Computed values

We ran r²SCAN+rVV10 on SiH3(NiPr2) adsorbed on α-quartz SiO2(0001) with 9.7 geminal silanols per nm² (coverage 0.70 per nm², intact) and found that its minimum H-bond length, surface O-H···N (H···acceptor distance) is 1.65 Å, its largest Si-N bond length change upon adsorption is 0.041 Å and its largest C-N bond length change upon adsorption is 0.027 Å.